Formula & Method & Remark & Activation barrier with respect to the separately adsorbed reactants [eV] \\
\hline
the reaction C2H4* + O* → CH2CH* + OH* on Ru(10-11) & optB88-vdW//rev-vdW-DF2 & the same calculation in rev-vdW-DF2 missed its lab check & 1.18 \\
the reaction WCl6* + SiH3* → WCl5* + SiH3Cl* on W(110) & rev-vdW-DF2 & this method missed its lab check; close to its periodic image, so may depend on the cell's size; only an estimate, as no saddle converged; further bonds break past the saddle & 0.42 \\
*Al(C$_2$H$_5$)$_3$Br + *ScBr$_2$ → *Al(C$_2$H$_5$)$_2$Br + *Sc(C$_2$H$_5$)Br$_2$ on the mixed Al/Sc-terminated Al$_3$Sc(111) surface & rev-vdW-DF2 & this method missed its lab check; the saddle is only one stage's, and another may be higher; DFT didn't follow the whole path & 0.31 \\
*AlH(CH3)2 + *RuF5 → *AlH(CH3)2F + *RuF4 on Al-terminated RuAl(100) & optB88-vdW//rev-vdW-DF2 & the same calculation in rev-vdW-DF2 missed its lab check & 0.51 \\
the reaction cyclo[C(CHCH3)CHCHCHCH]* + O* → cyclo[C(CHCH2)CHCHCHCH]* + OH* on Mo(110) & optB88-vdW//rev-vdW-DF2 & the same calculation in rev-vdW-DF2 missed its lab check & 1.19 \\
the reaction Rh(CH2CHCH2)(CO)2* + O* → Rh(CH2CHCH2)(CO)* + CO2* on Rh(211) & rev-vdW-DF2 & this method missed its lab check; the saddle is only one stage's, and another may be higher; DFT didn't follow the whole path & 1.48 \\
IrCl(CO)$_3$* + BH$_2$* → Ir(CO)$_3$* + BH$_2$Cl* on Ir(111) & RPBE//rev-vdW-DF2 & only an estimate, as no saddle converged; further bonds break past the saddle & 0.51 \\
reaction of adsorbed MoF$_6$ with adsorbed H to produce adsorbed MoF$_5$ and HF on the Mo/N-terminated (001) surface of β-Mo$_2$N & RPBE//rev-vdW-DF2 & the saddle has no imaginary mode on a rigid slab; a lower path, on which other bonds change too, may exist & 1.28 \\
the reaction CoCl2* + Si* → CoCl* + SiCl* on Co/Si-terminated CoSi(100) & rev-vdW-DF2 & this method missed its lab check; the saddle is only one stage's, and another may be higher; the barrier may be too low, as DFT didn't follow the whole path; DFT didn't follow the whole path; the top lies below the separated reactants or products & 0.06 \\
elementary step CoCl$_2$* + Al* → AlCl* + CoCl* on Co(0001) & optB88-vdW//rev-vdW-DF2 & the same calculation in rev-vdW-DF2 missed its lab check; the saddle has no imaginary mode on a rigid slab; the saddle is only one stage's, and another may be higher; DFT didn't follow the whole path & 0.07 \\
*AlH(CH$_3$)$_2$Cl + *Rh(PF$_3$)$_2$ → *Al(CH$_3$)$_2$Cl + *RhH(PF$_3$)$_2$ on the mixed Al/Rh-terminated RhAl(110) surface & rev-vdW-DF2 & this method missed its lab check; a bond is so stretched that an adsorbate may be little more than its pieces; the barrier may be far too high, as the path may not begin at the reactant's lowest pose; only an estimate, as no saddle converged & 1.42 \\
elementary step CH$_3$* + O* → CH$_2$* + OH* on Cu(111) & rev-vdW-DF2 & this method missed its lab check & 1.13 \\